DFT results

PET-OMat-S (machine-learned potential) run on hexagonal Pd₂Ge (#189) finished: cell volume per atom = 15.4 Å³ per atom
TM run on YRuIrSi₂ (#119) finished: DOS near EF (about ±0.4 eV) = 0.343 states/eV per atom
PET-MAD-S 1.6 (machine-learned potential) run on Zr₂Pt₂GaBi (#122), substitutional silicon on the gallium site (Si_Ga), 1/4 substitution finished: ΔE_sub = 0.01 eV
PET-OMat-S (machine-learned potential) run on W4Mo3 (R3m), neutral W vacancy (next to 5 Mo and 3 W), 28-atom cell, Mo-rich finished: defect formation enthalpy ΔHf = 3.05 eV
DFT-PBEsol run on MnFe₄(001) surface (#139), t_film = 7.0 Å finished: electron work function = 4.05 eV
SevenNet-0 (machine-learned potential) run on K2LiRhF6 (Fm-3m) finished: bulk elastic modulus = 49 GPa
DFT-HSE06 run on V₂MoMn (#123), neutral molybdenum on the manganese site (Mo_Mn), 32-site supercell, all Δμ = 0 relative to the elemental phases (remark: doubtful: it includes the strain energy of another functional's geometry) finished: defect formation enthalpy ΔHf = -1.41 eV
r²SCAN+D3(BJ)-ATM run on La₂Pd₂Ge (#127) finished: cell volume per atom = 23.2 Å³ per atom
optB88-vdW run on Cu₂BiF₈ (#12) finished: DOS near EF (about ±0.4 eV) = 0.606 states/eV per atom, maximum site-projected spin moment = 0.000 Bohr magnetons
MS0 run on K₂MnH₆(110) surface (#225), t_film = 11.4 Å finished: maximum site-projected spin moment = 3.001 Bohr magnetons
DFT-r2SCAN run on Ag₂HgSnS₃Te(010) surface (#8), t_film = 12.3 Å finished: CBM depth below vacuum = 5.03 eV
r²SCAN+SOC run on ordered YAs₀.₂Sb₀.₈ (#139) (remark: doubtful: it includes the strain energy of another functional's geometry) finished: formation enthalpy = -1.48 eV/atom